{"formula": "Ag2PdO3", "sg": "C2/m", "xc": "strained cells' levels (r2SCAN, without spin-orbit coupling)", "electron deformation potential [eV]": 2.4}
{"formula": "IrRhS3", "sg": "Pca2_1", "case": "temperature: 600, bands: hse06, carriers: electrons, doping: 19", "xc": "strained cells' levels (r2SCAN, without spin-orbit coupling)", "electron deformation potential [eV]": 3.5}